Relaxed structures from a DFT study of interstitial H in amorphous In-Al-Zn oxide (In:Al:Zn = 3:1:2)

They can include metastable forms and reference structures, such as a clean host or a free molecule. Learned potentials proposed many of the starting structures, and made any amorphous part.

A periodic cell (Al11HIn33O88Zn22, charge -1), relaxed in r2SCAN:
155
Lattice="12.4823 0 0 0 12.4823 0 0 0 12.4823" pbc="T T T"
O 0.796 0.639 0.039
O 1.34 9.25 0.032
O 4.759 4.605 0.058
O 0.147 3.113 0.203
O 2.094 5.452 0.204
Al 7.199 8.7 0.185
In 4.147 9.843 0.324
O 10.98 11.532 0.396
Zn 6.235 3.463 0.542
In 12.418 5.149 0.55
O 6.816 7.016 0.478
In 0.653 11.128 0.498
In 8.693 6.068 0.69
O 2.989 2.387 0.778
O 6.198 9.976 0.832
Zn 9.341 3.166 0.914
Al 1.251 2.003 1.038
Zn 10.41 9.74 0.981
O 3.371 11.609 1.033
O 8.723 8.738 1.053
O 10.423 4.822 1.157
O 12.471 7.146 1.241
In 2.082 7.58 1.175
Al 9.802 0.189 1.3
O 7.982 0.681 1.293
In 4.606 0.871 1.537
In 3.344 4.432 1.56
Zn 7.237 11.276 1.843
O 5.702 2.707 2.232
O 10.817 1.187 2.333
O 9.191 11.197 2.278
O 3.24 9.102 2.365
O 3.049 6.343 2.619
O 0.723 11.126 2.649
O 0.938 1.892 2.74
O 0.283 4.731 2.675
O 9.077 6.727 2.688
O 8.897 3.235 2.815
Al 9.037 8.497 2.796
O 10.81 8.814 2.823
In 11.332 6.588 2.935
In 11.193 3.292 3.02
O 6.058 12.392 2.954
In 7.5 1.65 3.137
In 2.807 11.034 3.088
H 6.791 4.967 3.22
O 3.484 0.564 3.284
O 3.112 3.726 3.511
In 12.205 0.41 3.7
Zn 3.857 7.832 3.693
Zn 5.34 3.827 3.76
Zn 12.168 9.795 3.816
O 8.147 9.338 4.023
Zn 2.416 1.948 4.109
In 8.414 5.041 4.066
In 1.8 5.318 4.113
O 10.545 5.035 4.211
In 9.09 11.22 4.424
O 0.165 6.898 4.535
O 8.669 0.735 4.614
O 11.186 11.286 4.669
In 4.974 0.407 4.791
O 6.289 2.2 4.842
O 11.435 2.23 4.789
O 5.215 8.235 5.029
O 3.459 10.965 5.109
O 4.977 4.94 5.178
O 1.17 0.624 5.281
O 2.709 7.092 5.264
Zn 7.198 8.235 5.306
O 0.957 9.583 5.298
O 8.157 6.602 5.482
Al 1.158 7.88 5.622
Zn 9.758 1.901 5.729
O 3.7 1.816 5.775
O 0.864 4.415 5.835
Zn 11.591 5.316 5.766
O 8.506 3.747 5.854
Zn 1.723 11.361 6.112
O 5.894 11.644 6.13
In 0.4 2.37 6.305
Al 7.181 2.68 6.28
In 4.561 6.598 6.308
Zn 4.299 3.554 6.374
In 4.785 9.896 6.4
Zn 11.258 10.652 6.543
O 9.174 11.059 6.585
O 10.773 8.806 6.809
O 6.958 9.258 7.042
O 0.681 7.208 7.181
O 8.079 1.453 7.258
In 8.337 5.651 7.28
O 11.01 1.944 7.392
O 6.018 3.258 7.432
O 3.464 5.045 7.433
O 10.696 5.871 7.401
Zn 8.968 9.222 7.433
In 7.465 11.925 7.383
Zn 3.347 0.956 7.502
Zn 1.592 5.475 7.53
Al 11.483 7.482 7.633
O 0.174 11.471 7.582
O 6.143 6.12 7.689
O 1.909 2.237 7.762
O 4.381 8.425 7.89
O 3.014 11.457 7.975
Zn 11.861 0.493 8.471
O 5.103 0.96 8.484
O 8.503 7.494 8.508
O 0.449 4.411 8.711
In 6.442 7.984 8.671
In 9.402 2.295 8.802
O 8.513 4.262 8.762
Al 6.085 2.345 8.932
Zn 1.359 10.589 8.894
In 4.724 5.27 9.116
Al 1.313 2.98 9.202
O 6.637 11.219 9.191
O 11.338 7.512 9.387
O 9.308 10.114 9.37
In 4.53 11.746 9.55
In 11.235 5.308 9.56
O 1.595 8.834 9.552
O 10.414 0.596 9.812
O 0.407 1.625 9.834
O 2.89 6.202 9.847
O 7.548 1.92 9.889
O 5.202 3.47 9.971
In 3.531 8.221 9.985
O 5.411 6.987 10.206
O 10.463 3.526 10.345
In 9.456 8.069 10.298
Al 7.812 10.534 10.262
O 2.299 3.611 10.505
O 3.328 0.637 10.603
Zn 8.553 4.477 10.629
O 0.296 11.205 10.57
Zn 1.529 0.243 10.716
O 4.308 10.066 10.696
In 10.602 11.203 10.754
Al 1.921 5.291 10.927
O 7.476 8.927 10.92
O 0.245 5.974 11.024
In 0.197 8.271 10.971
O 9.458 6.188 11.185
In 3.927 2.509 11.31
In 11.491 1.947 11.353
O 8.425 11.564 11.505
O 10.839 9.141 11.568
In 7.692 1.013 11.717
Zn 5.172 6.466 12.124
O 5.655 1.549 12.242
O 3.745 7.835 12.29
O 9.766 1.556 12.404
O 7.906 4.127 12.411

A periodic cell (Al11HIn33O88Zn22, charge -1), relaxed in HSE06:
155
Lattice="12.4823 0 0 0 12.4823 0 0 0 12.4823" pbc="T T T"
O 1.272 9.244 0.045
O 0.828 0.611 0.066
O 4.765 4.645 0.094
O 0.158 3.099 0.193
O 2.082 5.448 0.194
Al 7.216 8.704 0.185
In 4.183 9.85 0.314
O 10.962 11.534 0.385
Zn 6.224 3.484 0.545
O 6.827 7.028 0.474
In 0.609 11.12 0.499
In 12.425 5.133 0.561
In 8.693 6.07 0.693
O 3 2.395 0.769
O 6.216 9.972 0.832
Zn 9.331 3.176 0.922
Al 1.264 1.993 1.036
Zn 10.396 9.74 0.965
O 10.427 4.828 1.147
O 8.728 8.74 1.061
O 3.47 11.608 1.058
In 2.073 7.595 1.167
Al 9.806 0.201 1.304
O 7.992 0.693 1.291
O 0.005 7.111 1.273
In 3.324 4.441 1.544
In 4.64 0.884 1.551
Zn 7.244 11.28 1.849
O 5.734 2.701 2.243
O 10.837 1.184 2.333
O 9.194 11.21 2.281
O 3.23 9.103 2.357
O 3.01 6.343 2.608
O 0.75 11.129 2.641
O 0.964 1.868 2.734
O 0.266 4.696 2.68
O 9.091 6.726 2.683
O 8.917 3.218 2.829
Al 9.057 8.493 2.794
O 10.823 8.812 2.81
In 11.327 6.574 2.934
In 11.179 3.284 3.035
O 6.083 12.402 2.97
In 7.517 1.643 3.148
In 2.834 11.039 3.068
H 6.831 4.973 3.211
O 3.519 0.558 3.293
O 3.109 3.74 3.489
In 12.225 0.41 3.694
Zn 3.832 7.824 3.684
Zn 5.337 3.805 3.768
Zn 12.184 9.801 3.801
O 8.172 9.332 4.021
Zn 2.439 1.945 4.095
In 8.422 5.028 4.082
In 1.781 5.306 4.097
O 10.54 5.032 4.211
In 9.111 11.219 4.416
O 0.156 6.875 4.534
O 8.674 0.723 4.62
O 11.197 11.288 4.656
In 4.989 0.41 4.801
O 11.445 2.218 4.786
O 6.301 2.183 4.853
O 5.209 8.203 5.017
O 3.457 10.93 5.095
O 4.98 4.93 5.176
O 1.174 0.626 5.281
O 2.697 7.071 5.263
Zn 7.203 8.213 5.279
O 0.941 9.56 5.307
O 8.148 6.572 5.499
Al 1.147 7.861 5.618
Zn 9.76 1.909 5.723
O 3.712 1.814 5.782
O 0.859 4.397 5.826
Zn 11.591 5.322 5.765
O 8.512 3.719 5.856
Zn 1.728 11.354 6.109
O 5.864 11.644 6.155
In 0.396 2.357 6.301
Al 7.19 2.66 6.291
In 4.555 6.579 6.296
Zn 4.322 3.553 6.389
In 4.8 9.869 6.361
Zn 11.265 10.63 6.527
O 9.158 11.047 6.567
O 10.764 8.794 6.818
O 6.953 9.234 7.014
O 0.668 7.196 7.176
O 8.072 1.433 7.276
In 8.322 5.65 7.298
O 11.009 1.956 7.396
O 6.031 3.246 7.438
O 3.471 5.051 7.441
O 10.697 5.861 7.412
Zn 8.961 9.221 7.434
In 7.462 11.912 7.368
Zn 3.342 0.97 7.514
Zn 1.591 5.46 7.505
Al 11.475 7.472 7.635
O 0.15 11.475 7.58
O 6.12 6.116 7.693
O 1.884 2.239 7.765
O 4.379 8.443 7.875
O 2.982 11.486 7.993
Zn 11.858 0.505 8.481
O 5.091 0.977 8.52
O 8.479 7.496 8.516
In 6.422 7.98 8.641
O 0.476 4.434 8.743
In 9.392 2.302 8.797
O 8.499 4.258 8.76
Al 6.088 2.355 8.948
Zn 1.335 10.597 8.896
In 4.707 5.284 9.131
Al 1.315 2.985 9.21
O 6.631 11.21 9.169
O 11.326 7.503 9.388
O 9.302 10.123 9.367
In 4.518 11.744 9.536
In 11.255 5.317 9.559
O 1.588 8.844 9.569
O 10.411 0.616 9.819
O 0.402 1.643 9.852
O 7.551 1.94 9.906
O 2.894 6.213 9.868
O 5.193 3.485 9.976
In 3.523 8.235 9.977
O 5.398 7.013 10.192
Al 7.805 10.54 10.249
O 10.464 3.548 10.324
In 9.444 8.075 10.292
O 2.314 3.611 10.503
O 3.328 0.625 10.61
Zn 8.562 4.497 10.63
O 0.273 11.227 10.563
Zn 1.519 0.261 10.735
O 4.298 10.074 10.688
In 10.587 11.218 10.745
Al 1.908 5.29 10.919
O 7.491 8.942 10.928
O 0.236 5.983 11.037
In 0.181 8.275 10.96
O 9.435 6.212 11.194
In 11.473 1.98 11.342
In 3.928 2.486 11.3
O 10.83 9.15 11.544
O 8.412 11.586 11.478
In 7.696 1.024 11.722
Zn 5.169 6.499 12.124
O 5.663 1.568 12.25
O 3.729 7.864 12.29
O 9.774 1.568 12.407
O 7.908 4.138 12.419

A periodic cell (Al11HIn33O88Zn22, charge -1), relaxed in r2SCAN:
155
Lattice="12.4823 0 0 0 12.4823 0 0 0 12.4823" pbc="T T T"
O 0.791 0.652 0.024
O 1.313 9.239 0.025
O 0.151 3.123 0.199
O 4.831 4.64 0.181
O 2.097 5.475 0.16
Al 7.204 8.703 0.172
In 4.141 9.853 0.318
O 6.836 7.016 0.443
O 10.993 11.54 0.401
In 12.419 5.157 0.535
In 0.698 11.142 0.496
In 8.756 6.118 0.663
O 2.993 2.399 0.784
O 6.191 9.963 0.832
Zn 9.316 3.176 0.92
Al 1.254 2.006 1.026
O 8.736 8.732 1.041
Zn 10.434 9.744 0.976
O 3.262 11.58 1.013
Zn 6.399 4.176 1.223
O 10.437 4.815 1.181
O 12.466 7.139 1.249
In 2.074 7.58 1.155
Al 9.796 0.191 1.291
O 7.977 0.673 1.311
In 4.618 0.823 1.513
In 3.286 4.439 1.544
Zn 7.243 11.259 1.837
O 5.706 2.642 2.229
O 10.794 1.196 2.342
O 9.195 11.189 2.281
O 3.23 9.091 2.361
O 3.02 6.329 2.615
O 0.922 1.877 2.725
O 0.309 4.718 2.662
H 6.889 5.052 2.674
O 9.09 6.735 2.689
O 0.703 11.125 2.655
O 8.856 3.236 2.836
Al 9.051 8.508 2.788
O 10.822 8.818 2.821
In 11.341 6.589 2.938
In 11.214 3.284 3.004
O 6.044 12.341 2.957
In 7.486 1.607 3.15
In 2.779 11.017 3.092
O 3.482 0.55 3.261
O 3.075 3.701 3.52
In 12.184 0.401 3.699
Zn 3.841 7.826 3.681
Zn 5.103 3.553 3.823
Zn 12.17 9.79 3.836
In 8.422 5.026 4.011
O 8.156 9.333 4.021
Zn 2.385 1.9 4.109
In 1.772 5.316 4.12
O 10.559 5.026 4.197
In 9.085 11.217 4.434
O 0.174 6.9 4.534
O 8.683 0.733 4.621
O 11.181 11.278 4.685
In 4.947 0.335 4.794
O 11.444 2.234 4.788
O 6.274 2.122 4.863
O 5.206 8.212 5.013
O 5.16 4.853 5.135
O 3.476 10.963 5.103
O 1.168 0.615 5.275
O 2.725 7.051 5.263
Zn 7.195 8.23 5.281
O 0.998 9.575 5.285
O 8.071 6.539 5.42
Al 1.182 7.872 5.621
Zn 9.764 1.909 5.731
O 3.703 1.804 5.767
O 8.484 3.749 5.809
Zn 11.585 5.296 5.768
O 0.859 4.414 5.854
Zn 1.737 11.361 6.127
O 5.922 11.602 6.112
In 4.622 6.525 6.227
In 0.406 2.365 6.315
Al 7.174 2.68 6.27
Zn 4.328 3.527 6.4
In 4.791 9.876 6.414
Zn 11.236 10.672 6.571
O 9.157 11.076 6.599
O 10.762 8.813 6.791
O 6.96 9.22 7.011
O 0.683 7.21 7.175
O 8.089 1.479 7.267
In 8.32 5.643 7.255
O 11.009 1.966 7.393
O 6.037 3.274 7.44
O 3.487 5.037 7.378
O 10.689 5.873 7.386
Zn 8.955 9.238 7.429
In 7.447 11.964 7.398
Zn 3.363 0.968 7.535
Zn 1.609 5.487 7.545
Al 11.481 7.487 7.612
O 0.173 11.488 7.58
O 6.138 6.116 7.678
O 1.923 2.258 7.762
O 4.39 8.434 7.904
O 3.03 11.467 7.964
O 5.175 0.952 8.448
Zn 11.864 0.511 8.476
O 8.498 7.49 8.485
In 6.437 7.983 8.662
In 9.406 2.307 8.822
O 8.528 4.285 8.766
O 0.498 4.444 8.779
Al 6.108 2.361 8.942
Zn 1.378 10.619 8.896
In 4.707 5.276 9.101
Al 1.359 2.983 9.23
O 6.628 11.198 9.182
O 11.335 7.524 9.364
O 9.307 10.126 9.367
O 1.592 8.852 9.532
In 11.218 5.316 9.562
In 4.543 11.804 9.595
O 10.417 0.604 9.809
O 0.385 1.664 9.831
O 2.868 6.215 9.793
O 7.557 1.958 9.923
O 5.216 3.488 9.973
In 3.526 8.242 9.964
O 5.397 6.986 10.195
In 9.455 8.081 10.273
Al 7.815 10.554 10.264
O 3.26 0.77 10.422
O 10.447 3.54 10.362
O 2.358 3.621 10.523
Zn 8.507 4.467 10.649
O 0.298 11.218 10.565
Zn 1.511 0.271 10.699
O 4.272 10.104 10.698
In 10.597 11.22 10.765
Al 1.897 5.297 10.877
In 0.189 8.291 10.943
O 7.479 8.939 10.91
O 0.229 6.001 11.023
O 9.481 6.192 11.152
In 11.474 1.958 11.36
In 4.018 2.516 11.364
O 8.42 11.598 11.499
O 10.832 9.148 11.557
In 7.608 1.039 11.761
O 5.522 1.158 12.121
Zn 5.162 6.487 12.11
O 3.737 7.85 12.271
O 9.749 1.568 12.414
O 7.901 4.18 12.459

A periodic cell (Al11HIn33O88Zn22, charge -1), relaxed in HSE06:
155
Lattice="12.4823 0 0 0 12.4823 0 0 0 12.4823" pbc="T T T"
O 1.252 9.24 0.041
O 0.829 0.623 0.053
O 2.088 5.467 0.148
O 0.159 3.108 0.188
O 4.842 4.7 0.228
Al 7.225 8.708 0.174
In 4.179 9.861 0.303
O 6.855 7.028 0.443
O 10.974 11.546 0.389
In 12.435 5.142 0.549
In 0.643 11.133 0.498
In 8.766 6.124 0.663
O 3.002 2.411 0.771
O 6.212 9.96 0.831
Zn 9.315 3.187 0.925
Al 1.267 1.999 1.024
O 8.746 8.734 1.049
Zn 10.419 9.749 0.962
O 3.372 11.579 1.041
In 2.071 7.595 1.149
Zn 6.404 4.158 1.206
O 10.447 4.824 1.169
Al 9.799 0.206 1.294
O 7.987 0.687 1.308
O 0.007 7.107 1.283
In 4.65 0.835 1.526
In 3.277 4.448 1.527
Zn 7.249 11.265 1.843
O 5.735 2.644 2.243
O 10.815 1.193 2.341
O 9.199 11.203 2.28
O 3.219 9.088 2.358
O 2.981 6.326 2.606
O 0.733 11.131 2.648
O 0.944 1.86 2.72
O 0.292 4.685 2.67
H 6.926 5.044 2.723
O 9.112 6.735 2.684
O 8.88 3.218 2.844
Al 9.075 8.505 2.787
O 10.838 8.818 2.809
In 11.339 6.575 2.937
In 11.202 3.276 3.018
O 6.069 12.353 2.971
In 2.811 11.022 3.068
In 7.5 1.603 3.16
O 3.515 0.549 3.268
O 3.078 3.713 3.497
In 12.205 0.402 3.692
Zn 3.816 7.814 3.673
Zn 5.101 3.545 3.827
Zn 12.19 9.797 3.82
In 8.428 5.012 4.016
O 8.183 9.326 4.018
Zn 2.403 1.897 4.096
In 1.757 5.301 4.105
O 10.554 5.021 4.197
In 9.109 11.216 4.421
O 0.163 6.876 4.539
O 8.684 0.721 4.626
O 11.194 11.281 4.669
In 4.957 0.337 4.803
O 11.451 2.221 4.783
O 6.28 2.107 4.871
O 5.201 8.175 5.003
O 5.146 4.841 5.142
O 3.484 10.937 5.084
O 1.171 0.619 5.275
O 2.712 7.028 5.263
Zn 7.202 8.203 5.25
O 0.988 9.552 5.293
O 8.068 6.507 5.433
Al 1.171 7.852 5.618
Zn 9.761 1.925 5.72
O 3.71 1.803 5.773
O 8.484 3.718 5.805
O 0.853 4.397 5.847
Zn 11.584 5.307 5.766
Zn 1.746 11.355 6.124
O 5.888 11.608 6.146
In 4.612 6.502 6.218
In 0.396 2.352 6.308
Al 7.175 2.659 6.28
Zn 4.342 3.524 6.418
In 4.813 9.848 6.369
Zn 11.24 10.652 6.553
O 9.146 11.062 6.576
O 10.756 8.799 6.798
O 6.957 9.196 6.98
O 0.674 7.199 7.172
O 8.074 1.457 7.284
In 8.302 5.64 7.269
O 11.003 1.98 7.394
O 6.044 3.26 7.448
O 3.49 5.04 7.395
O 10.693 5.864 7.401
Zn 8.949 9.232 7.425
In 7.453 11.946 7.38
Zn 3.348 0.983 7.542
Zn 1.605 5.47 7.522
Al 11.475 7.478 7.616
O 0.144 11.493 7.578
O 6.113 6.113 7.679
O 1.891 2.264 7.766
O 4.392 8.469 7.899
O 2.985 11.495 7.971
Zn 11.853 0.523 8.483
O 5.146 0.972 8.486
O 8.473 7.49 8.491
In 6.417 7.979 8.63
In 9.389 2.314 8.814
O 8.5 4.277 8.758
O 0.529 4.478 8.828
Zn 1.342 10.623 8.894
Al 6.105 2.367 8.958
In 4.694 5.286 9.12
Al 1.353 2.989 9.238
O 6.626 11.195 9.159
O 11.326 7.522 9.366
O 9.301 10.135 9.36
In 11.236 5.334 9.571
O 1.586 8.863 9.555
In 4.523 11.786 9.56
O 10.408 0.627 9.814
O 0.377 1.679 9.847
O 2.877 6.225 9.819
O 7.556 1.974 9.938
O 5.203 3.497 9.981
In 3.52 8.253 9.957
O 5.389 7.01 10.183
O 10.445 3.563 10.333
In 9.444 8.09 10.263
Al 7.807 10.558 10.25
O 3.261 0.728 10.449
O 2.369 3.616 10.521
Zn 8.516 4.491 10.643
O 0.267 11.237 10.556
Zn 1.494 0.284 10.717
O 4.274 10.105 10.685
In 10.579 11.235 10.754
Al 1.88 5.292 10.863
In 0.175 8.298 10.939
O 7.496 8.953 10.919
O 0.219 6.017 11.041
O 9.468 6.215 11.154
In 11.453 1.994 11.346
In 4.006 2.476 11.342
O 10.822 9.16 11.534
O 8.408 11.615 11.472
In 7.609 1.04 11.761
O 5.54 1.202 12.145
Zn 5.166 6.526 12.113
O 3.724 7.881 12.273
O 9.757 1.58 12.416
O 7.915 4.2 12.466
